With r²SCAN, we obtain for a neutral O-site vacancy (VO) in NaTlCu12Al16Th2O48 in F23 (in the oxygen-rich limit) a formation enthalpy of 2.27 eV.
Calculations on a neutral Sr-site vacancy (VSr) in SrIr2BeB in C2/c (in the strontium-rich limit) with r²SCAN yield a formation enthalpy of 4.37 eV.
Calculations on a neutral Te-site vacancy (VTe) in 2H-WTe2 (in the tellurium-rich limit) with r2SCAN+rVV10 yield a formation enthalpy of 2.78 eV.
Calculations on a neutral Ni-site vacancy (VNi) in Tc6Ni3Pd5 in P-6 (in the nickel-rich limit) with r²SCAN yield a formation enthalpy of 1.58 eV.
With r²SCAN, we obtain for a neutral Cd-site vacancy (VCd) in TiCdAl2As4 in I-4 (in the cadmium-rich limit) a formation enthalpy of 3.25 eV.
With r²SCAN, we obtain for a neutral O-site vacancy (VO) in Ag3GeO4 in P-43n (in the oxygen-rich limit) a formation enthalpy of 2.07 eV.
With r²SCAN, we obtain for a neutral Al vacancy in Mg8Al16O31 in R3m (Al-rich) a formation enthalpy of 4.32 eV.
With r²SCAN, we obtain for a neutral O-site vacancy (VO) in Sn5O(AsO4)6 in R-3 (in the oxygen-rich limit) a formation enthalpy of 1.82 eV.